First-principles data

Within r2SCAN, Nb₅Ru₆Al [#71] is found to have a σ_abs/V for a small spherical nanoparticle in water at λ = 400–700 nm of 8.0 μm²/μm³ and a σ_abs/V for a small spherical nanoparticle in water at λ = 700–1350 nm of 3.8 μm²/μm³.
Within r²SCAN+rVV10, Y₃Te₄ [#139] is found to have an Y–Te nearest-neighbor distance of 3.02 Å.
Within r2SCAN, Sc₃Au₂Hg₃ [#189] is found to have a Sc–Au nearest-neighbor distance of 2.83 Å and an Au–Hg nearest-neighbor distance of 2.95 Å.
CoPdCu [#129] was studied in r2SCAN, where its lightness (L*) equals 84, its a* coordinate in CIELAB color space equals 1, its b* coordinate in CIELAB colour space equals 6 and its C* value in CIELAB color space equals 6.
Within r2SCAN, CoAgSn4 [C2/c] is found to have a Sn 5p orbital occupancy per atom of 2.5 and a Sn 5p-band center vs. EF (occupied states) of -3.35 eV.
Sc₆SbSe₂S₃ [#12] was studied in r2SCAN, where its lightness (L*) equals 65, its a* coordinate in CIELAB color space equals 5, its b* coordinate in CIELAB colour space equals 10 and its C* value in CIELAB color space equals 12.
La6RhSb2 [P-62m] was studied in r²SCAN+rVV10, where its La–Rh nearest-neighbor distance equals 2.96 Å and its La–Sb nearest-neighbor distance equals 3.37 Å.
Within r2SCAN, Sc₂Ir₂Zn [#71] is found to have a σ_abs/V for a small spherical nanoparticle in water at λ = 400–700 nm of 13 μm²/μm³ and a σ_abs/V for a small spherical nanoparticle in water at λ = 700–1350 nm of 6.1 μm²/μm³.